Calculated properties

When the band of the bend of SiH bonded to three Si (the higher in wavenumber of 2 such; one mode per cell) beside the reacting site before the step SiH3CH3(g) → SiH2CH3* + H* (at two bonded surface atoms (bare Si and bare Si)) on otherwise H-covered Si(110) (1.3 nm² cell) is calculated with PBEsol (remark: not checked against measurements), the integrated IR absorption intensity per cell, polarised along the surface normal is 0.2 km/mol.

We ran PBEsol on the band of the Si-O stretch of OH bonded to Si (mixed with the bend of OH bonded to Si; motion of the slab's own bonds; 6 modes per cell) at the reacting site before the step O-H* + SiMe2(NMe2)2 → O-SiMe(NMe2)2* + CH4 on Q³ α-cristobalite SiO2(101) surface (4.9 SiOH nm⁻²) (A_cell = 1.6 nm²) (remark: not checked against measurements; rough, from few k-points) and found that its total in-plane IR intensity per cell (both components added) is 740 km/mol.

We ran rev-vdW-DF2 on the band of the symmetric Mo-Cl stretch of Cl bonded to Cu and Mo (one mode per cell) at the reacting site after the step MoOCl4 → MoOCl3* + Cl* on adsorbate-free Cu(111) (A_cell = 0.9 nm²) (remark: not checked against measurements; the product may have lower forms) and found that its integrated IR absorption intensity per cell, polarised along the surface normal is 2.3 km/mol.

When the band of the bend of CH bonded to two C and Ru (mixed with the C-C stretch of CH bonded to two C and Ru; the 2nd highest in wavenumber of 7 such; 2 modes per cell) at the reacting site after the step C5H5* → C5H4* + H* (earlier: Cp is adsorbed alone) on adsorbate-free Ru(0001) (A_cell = 1.0 nm²) is calculated with PBEsol (remark: not checked against measurements; the product may have lower forms), the integrated IR absorption intensity per cell, polarised along the surface normal is 0.2 km/mol.

When the band of the twist of NH2 bonded to Hf and Si (mixed with the rock of NH2 bonded to Hf and Si; the lower in wavenumber of 2 such; one mode per cell) at the reacting site before the step N-H* + N-Hf(NH2)3* → (N)2Hf(NH2)2* + NH3 (earlier: HfCl4 binds at N-H and loses Cl as HCl, then NH3 replaces the grafted group's Cl with NH2, releasing HCl (three times)) on β-Si3N4(0001) with 6.0 NH2 and 6.0 NH per nm² (1.5 nm² cell) is calculated with PBEsol (remark: not checked against measurements; rough, from few k-points), the total in-plane IR intensity per cell (both components added) is 160 km/mol.

When the band of the up-and-down vibration of H bonded to three Mo (mixed with the in-plane vibration of H bonded to three Mo; one mode per cell) at the reacting site after the step H2O → OH* + H* (H2O dissociates at a bond to H) on Mo(110)-(2×1)-O with O in threefold hollows at half-monolayer coverage (A_cell = 1.1 nm²) is calculated with rev-vdW-DF2 (remark: not checked against measurements; the product may have lower forms), the integrated IR absorption intensity per cell, polarised along the surface normal is 1.5 km/mol.

When the band of the symmetric C-H stretch of CH3 bonded to N (the higher in wavenumber of 2 such; 2 modes per cell) at the reacting site after the step SiMe2(NMe2)2 → SiMe2(NMe2)* + NMe2* on pristine m-HfO2(-111) surface (A_cell = 1.3 nm²) is calculated with r2SCAN+rVV10 (remark: not checked against measurements; the product may have lower forms), the integrated IR absorption intensity per cell, polarised along the surface normal is 31 km/mol.

When the band of the torsion of OH bonded to Ga (mixed with the bend of OH bonded to In and Zr; 2 modes per cell) at the reacting site after the step O-ZrCl3* + H2O → O-ZrCl2(OH)* + HCl (earlier: ZrCl4 binds at O-H and loses Cl as HCl) on a-InGaZnO4 with 6.9 surface OH sites per nm² (A_cell = 1.2 nm²) is calculated with PBEsol (remark: not checked against measurements; one small patch, and a learned potential made the glass; other bonds also changed, which the equation doesn't show; the product may have lower forms; rough, from few k-points), the total in-plane IR intensity per cell (both components added) is 180 km/mol.